Simulation summary

TaTiCo3Cu [R3m] by r2SCAN+rVV10 (remark: doubtful: the cells may be in different spin or electronic states, so their differences needn't come from the stated change) => heat of formation -0.04 eV/atom
InGaSbAs [Cm] by SevenNet-l3i5 (machine-learned potential) => V/N 29.8 Å³ per atom
Mn2CoAl [F-43m], +1.5% biaxial strain in the (110) plane, other dimensions held by r²SCAN => maximum site-projected spin moment 3.641 μ_B, strain energy Es 6.312 meV per atom, avg. in-plane stress (+ = tension) 5.198 GPa
BaP2O4H4 [Ccce] by r2SCAN+D3(BJ) => calculated direct band gap 5.721 eV
Mg2ScBiO6 [R3, rhombohedral] by MS0 => conduction-band effective mass 0.56 m₀
In4S4TeSe [Cm] by PET-MAD-S 1.6+D3(BJ) (machine-learned potential) => heat of formation -0.70 eV/atom
MnAu2Sn [Fm-3m, cubic] by r²SCAN => heat of formation -0.13 eV/atom
Ca3In2O6 [I4/mmm], on the lattice of Sr3In2O6 by vdW-DF-cx => calculated direct band gap 1.639 eV
Ta2Nb4As3Bi3 [Cm] by PET-OMAD-S (machine-learned potential) => arithmetic mean of the Voigt and Reuss shear moduli 62.26 GPa, VRH-averaged elastic modulus E 162.4 GPa, Poisson's ratio from the Hill-averaged bulk and shear moduli 0.305, polycrystalline longitudinal sound velocity 4.472 km/s, transverse sound velocity vt of the polycrystalline aggregate 2.370 km/s, θD from the mean sound velocity 291.6 K
In5SiS4 [I4/m, tetragonal] by GGA-PBEsol => lowest ω_opt(Γ) (< 0 if imaginary) 67.89 cm^-1
YCo2NiGa4 [R-3m], -1.5% uniaxial strain along [0001] by DFT-LDA => average DOS within approximately ±0.2 eV of the Fermi level 0.581 states/eV per atom
NaBa2O6I [Fm-3m] by r²SCAN (remark: doubtful) => hole conductivity effective mass (directional harmonic mean) 1.765 m₀